Computed values

## Rh2Sc3Mg3 in P-62m, no. 189
HSE06 hybrid DFT results
calculated bandgap: 0.00 eV

## Ca2SnF8 in C2/m, on the lattice of Sr2SnF8
MS-B86bl results
calculated bandgap: 4.85 eV

## Ga3IrLa in I4mm, no. 107
vdW-DF-C09 results
calculated bandgap: 0.00 eV

## Al4SrBa in F-43m, no. 216
r2SCAN+D3(BJ) results
calculated bandgap: 0.00 eV

## ZnCdRb2P2 in P-6m2, no. 187
BEEF-vdW results
calculated bandgap: 0.00 eV

## HfBi2MgO6 in R3, no. 146, [11-20]–[0001] shear strain: +4.5%
DD-RSH-CAM results
remark: doubtful: the k-points may have missed a band edge, or a crossing of bands
calculated bandgap: 5.19 eV

## Si2CSn in Fmm2, no. 42, under biaxial strain of +3% in the (010) plane
BEEF-vdW results
calculated bandgap: 0.00 eV

## In2MgGeN4 in I-42m, no. 121
PBEsol+SOC results
calculated bandgap: 0.88 eV